According to HSE06, neutral V(H) in ZnCaPH (space group R-3m) (32-site supercell) has a computed gap between filled and empty levels of 0.574 eV, a net spin moment of the cell of 1 μB and a largest spin moment on one atom of 0.109 μB.

According to PBEsol+SOC, neutral Mg(i) in Fe2MgP2O8 (space group P1) (26-site supercell) has a net spin moment of the cell of 13.99 μB, a largest spin moment on one atom of 3.462 μB and a largest orbital moment on one atom, in size of 0.142 μB.

According to MACE-MPA-0 (machine-learned potential), Rb4K2AsBi (space group P3m1) has a transverse speed of sound in a polycrystal of 1.069 km/s and an elastic Debye temperature of 99.37 K.

According to r²SCAN, CuPbSrO3 (space group C2/c) (remark: doubtful: the cells may be in different spin or electronic states, so their differences needn't come from the stated change) has a computed band gap of 0.00 eV.

At the r²SCAN level, neutral Sc(Sb) in ScSbO4 (space group I41md) (24-site supercell) shows a mean outward shift of the defect site's first shell of neighbours of 0.074 Å and a largest shift of a host atom of 0.143 Å.

According to HSE06, a (100)-oriented ordered ZnS0.25Te0.75 surface (space group I-42m) (8.8 Å thick film) has an electron affinity of 3.51 eV.

According to r2SCAN+SOC, Zr(Y) in CuY2Se (space group R-3m) (1/14 substitution) has a density of states within about 0.4 eV of the Fermi level of 0.665 states/eV per atom.

At the optB88-vdW level, a (11-20)-oriented Cd3Mg2S4Te surface (space group R3m) (4.2 Å thick film) shows an electron affinity of 3.43 eV.

According to HSE06, SiO2 (space group C2/c) has a lattice constant a of 13.98 Å, a lattice constant b of 5.002 Å and a lattice constant c of 8.856 Å.

According to PBEsol+DMFT, Ni2Pt (space group C2/m) has a largest lasting moment of a d shell in the paramagnet of 0.328 μB, a largest instantaneous moment of a d shell of 1.058 μB and a mass enhancement of the quasiparticles of 1.854.

At the SG4 level, the (101) surface of Zr4ZnSb (space group P4/mcc) (4.3 Å film) (remark: doubtful: it includes the strain energy of another functional's geometry) shows a surface energy of 1.58 J/m².

At the r²SCAN level, Ta(Ti) (site 3 of 5) in NiPd2Ti5Si8 (space group Pm) (with 10% tantalum) shows a density of states within about 0.4 eV of the Fermi level of 0.430 states/eV per atom.

At the GGA-PBEsol level, the (11-20) surface of Mg2CdHgSe4 (space group P3m1) (10.7 Å film) shows an ionization potential of 5.67 eV.

According to r²SCAN, Zn2Pd3Nb (space group P4/mmm) has an energy of formation of -0.51 eV per atom.

At the r²SCAN level, a (010)-oriented CoFe3Mn surface (space group Cm) (3.9 Å thick film) shows a work function of 4.57 eV.

At the OFR2 level, TmH3 (space group P63/mmc) (remark: doubtful: it includes the strain energy of another functional's geometry) shows an energy of formation of -0.56 eV per atom.

According to WC, neutral V(Ba) in HfBaAs2 (space group P63/mmc) (32-site supercell) has a density of states within about 0.4 eV of the Fermi level of 0.269 states/eV per atom.

At the SevenNet-l3i5 (machine-learned potential) level, AcLaTl2Te4 (space group P2/m) shows a volume of 40.2 Å³ per atom.

At the HISS level, W(Sn) in kesterite SnZnCu2S4 (1/4 substitution) shows a computed widest gap near the Fermi level of 1.560 eV, a computed gap between filled and empty levels of 1.560 eV, a net spin moment of the cell of 2 μB and a largest spin moment on one atom of 1.251 μB.

According to MACE-MPA-0 (machine-learned potential), AuRb4KO2Te (space group P4/mmm) has an energy of formation of -1.09 eV per atom.

According to r²SCAN, Bi(Se) (next to 1 Cu and 2 Sb) in Cu2BaSb2Se6 (space group P-1) (1/18 substitution) has a substitution energy of 1.30 eV.

According to GGA-PBEsol, neutral Ga(In) in GaInB2N4 (space group I-42m) (72-atom cell, chemical potentials of the pure elements) has a defect formation energy of -2.28 eV.

At the r²SCAN level, a (010)-oriented AlIn2BSb4 surface (space group Cm) (4.3 Å thick film) shows an ionization potential of 5.22 eV.

At the GGA-PBEsol level, AlPt2Ni2Si7 (space group Fmm2) shows an energy of formation of -0.53 eV per atom.